First-principles data

diffusion of the pair of substitutional Cl and a vacancy on Co sites along the coincidence interface of Si-terminated CoSi2(111) with β-Si3N4(0001) (4:1 surface unit cells, twist angle 0°, in-plane strain in Si3N4 of -1.2% and -1.2%) was studied in RPBE (remark: the same calculation in r2SCAN missed its lab check; an idealized interface; a path might leave an antisite behind; depends on the coverage, as the cell is narrow), where its migration barrier in the easiest direction minus the bulk's equals 0.22 eV and its migration barrier in the easiest direction minus the bulk's, plus the segregation energy equals -1.02 eV. Within RPBE, diffusion of the Sc self-interstitial along the Σ3 (112)[1-10] symmetric tilt grain boundary in L12 Al3Sc (remark: not checked against measurements; a path might leave an antisite behind; may depend on the cell's width; the defect's lowest form includes an antisite, and might come apart) is found to have a migration barrier in the easiest direction minus the bulk's of 1.30 eV and a migration barrier in the easiest direction minus the bulk's, plus the segregation energy of -1.71 eV.